crystal	symmetry	case	functional	computed gap between filled and empty levels [eV]
Sb4Te3	C2/m, no. 12	Sn substitutional on Sb (Sn_Sb) (site 4 of 4), site fraction 1/24	rev-vdW-DF2	0.000
ordered Sn0.4Ge0.6Te	Cm, no. 8	neutral native Te interstitial (Te_i), supercell of 40 atoms	DD-PBE0	0.197